Computed values

When Rh_3 on clean RuO2(110) (lowest-energy 3D or upright configuration) is calculated with DFT-PBEsol (remark: the slab's magnetism may be an artefact), the shortest Rh-Rh distance within the cluster is 2.29 Å, the shortest distance to a surface O atom is 1.95 Å, the net Bader charge on the cluster is 0.92 e, the net Hirshfeld spin moment on the cluster is 1.3 μB and the adhesion energy against the free cluster frozen in this shape (positive if bound) is 6.13 eV.
When the etch step (*Si)(*SiF)2SiF + HF(g) → (*SiF)2SiF2 + *SiH (HF breaking the Si-Si back bond) on F-terminated Si(110) (one F per surface Si atom) (1.25 nm² slab model) is calculated with HSE06-D3(BJ)//r²SCAN+rVV10 with a CCSD(T) cluster correction (remark: not checked against measurements), the adsorption energy before reaction (negative if bound) is -0.16 eV and the reaction energy (from the separated reactants to the product) is -0.73 eV.
We ran RPBE//rev-vdW-DF2 on the dissociation of adsorbed O3 into adsorbed O2 and O on O-precovered Ru(0001) (5.9 O atoms per nm²) (lateral cell area: 1.02 nm²) (remark: no saddle, as the path falls straight to the products; a reactant or product has no intact minimum) and found that its energy of the proposed path's top above the separately adsorbed products is 2.30 eV and its energy of the proposed path's top relative to the gas-phase reactant is -2.12 eV.
We ran binary-encounter-Bethe (BEB) theory on Hartree-Fock orbitals with an ωB97M-V threshold on gaseous NbCl5(NH3) (name: amminepentachloroniobium) (remark: not checked against measurements; Hartree-Fock's electronic state may differ from DFT's) and found that its peak total electron-impact ionization cross section is 21.4 Å² and its electron energy at the peak of the ionization cross section is 74 eV.
When a shorted MIM capacitor with Mo(110) electrodes and a tetragonal (P42/nmc) Hf0.5Zr0.5O2(100) dielectric (8 cation planes thick, ordered alloy, clamped to the polar phase's lattice, pseudocubic indices, fourfold axis in the plane along the polar phase's long axis, bcc Mo strained to fit the film, abrupt single-domain model) is calculated with RPBE on r²SCAN+rVV10 geometries (remark: the same calculation in HSE06 missed its lab check), the electron barrier (mean of both interfaces) is 0.99 eV and the hole barrier (mean of both interfaces) is 3.33 eV.
When an O atom (bonded to C and Si of the surface) of reacted atomic O (turned into CH3O (with CH3 from the slab, on Si)) on CH3-terminated α-cristobalite SiO2(101) (4.9 Si-CH3/nm²) (θ = 0.61 nm⁻²) is calculated with r²SCAN on r²SCAN+rVV10 geometries (remark: other products may be lower), the Bader charge of O (ground state) is -1.40 e, the Bader charge of O (with the core hole, counting its charge) is -0.78 e and the adsorbate's gain of Bader electrons with the core hole (which overstates the charge transfer) is 0.39.
When a free-standing (112) slab of tetragonal (P42/nmc) ZrO2 with 4 cation layers (Miller indices referred to a 3.6 × 3.6 × 5.2 Å cell, clean surface) is calculated with HSE06 on r²SCAN+rVV10 geometries (remark: not checked against measurements; the film left that phase as it relaxed, and what it became depends on the search; the k-mesh can miss a band edge), the ionisation energy (mean of both faces) is 6.43 eV, the electron affinity (mean of both faces) is 1.60 eV and the computed band gap (counting any surface states) is 4.83 eV.
When gaseous SiH3CH2SiH2Me (name: 1,3-disilabutane) is calculated with ωB97M-V//ωB97X-D3(BJ), the C 2p share of the orbital emptied by vertical ionization is 46 %, the Si 3p share of the orbital emptied by vertical ionization is 27 %, the H 1s share of the orbital emptied by vertical ionization is 25 % and the root-mean-square radius of the orbital emptied by vertical ionization is 2.0 Å.
When the gas-phase dissociative electron attachment e⁻ + In(NMe2)3 → In(NMe2)2⁻ + NMe2 is calculated with PBE0-D3(BJ)//ωB97X-D3(BJ) (remark: not checked against measurements), the thermochemical threshold energy at 0 K is 0.21 eV.
We ran HSE06 ΔSCF on r²SCAN+rVV10 geometries on an In atom (bonded to 3 Cl, and to 2 O of the surface) of intact adsorbed InCl3 on a-InGaZnO4 (6.9 OH/nm²) (θ = 0.86 nm⁻²) (remark: its lab check passed, but had no case like this; one small patch, and a learned potential made the glass; the surface is metastable, as it has a lower form; partly dissociated, with a bond stretched by over 18%; a bond of the surface opens) and found that its core-level In 3d5/2 binding-energy shift (relative to the substrate's own line) is 1.35 eV.
When the gas-phase dissociative electron attachment e⁻ + WF5(NEt2) → WF5⁻ + NEt2 is calculated with r²SCAN-D4//ωB97X-D3(BJ) (remark: not checked against measurements), the thermochemical threshold energy at 0 K is 1.14 eV.
When H_O at the 180° domain wall parallel to (21-30) in hexagonal wurtzite ZnO (IDB* structure, kink-kink separation 2.5 cells, kink-mediated wall motion using the existing kinks, defect charge state q = +1, areal density 1/(89 Å²) on the wall) is calculated with PBEsol on r²SCAN+rVV10 geometries (remark: not checked against measurements), the barrier for the same area of wall without the defect is 0.482 eV.
We ran optB88-vdW//r²SCAN+rVV10 on the reaction [C6H4N3]* + Ru(EtCp)2 → EtCp* + [C6H4N3]Ru(EtCp)* (Ru(EtCp)2 = bis(ethylcyclopentadienyl)ruthenium) at a full inhibitor layer of benzotriazole (bound by benzotriazole → C6H4N3* + ½ H2; 4.7 per nm²) on bare Cu(111) (1.48 nm² cell) (remark: not checked against measurements; a surface atom is drawn up, over an unknown barrier; from a constrained structure, not a true saddle) and found that its transition-state energy (relative to the separated reactants) is 5.41 eV and its activation barrier (from the adsorbed state) is 6.17 eV.
We ran r²SCAN-D4/SMD//B3LYP-D4 on the Ga-As hydrolysis step in acidic wet etching of GaAs (modeled by the Ga(OH)2(H2O)-AsH2 cluster) with aqueous H3O⁺ (2 additional explicit water molecules, 1 M etchant, hydrolysis) (remark: this method missed its lab check; in ωB97M-V/SMD it lies below a neighboring minimum, so is no barrier from that side; includes the metal's uptake of water; the metal may hold too few waters) and found that its Gibbs energy of the second transition state relative to the separated reactants (Ga-As breaks, 25 °C) is 2.0 kJ/mol.
When the reaction O-H* + Si(OEt)4 → O-Si(OEt)3* + EtOH (first ligand exchange) on m-HfO2(-111) surface with mixed hydroxylation, 2.3 bridging and 2.3 terminal OH per nm² (lateral cell area of 1.31 nm²) is calculated with RPBE//r²SCAN+rVV10 (remark: r2SCAN+rVV10 missed its lab check on barriers), the activation barrier (from the adsorbed state) is 0.56 eV, the transition-state energy (relative to the separated reactants) is 1.23 eV, the reverse barrier (from the adsorbed products) is 0.99 eV and the overall barrier (largest rise from any state to a later one, desorption included) is 1.23 eV.
When one CH4 molecule in hydrogenated amorphous silicon carbide (a-SiC:H, 42 at.% H, Si40C44H60 cell) (at one cell's bottleneck, in a ring of 10 Si and 10 C atoms, centred 1.29 Å from the nearest atom of the undisturbed glass, closest contact H to H 1.69 Å, at the transition state) is calculated with r²SCAN+rVV10 (remark: the glass is a bond-switching model), the harmonic wavenumber of the guest with the glass held still (13th highest mode) is 370 cm-1 and the harmonic wavenumber of the guest with the glass held still (14th highest mode) is 290 cm-1.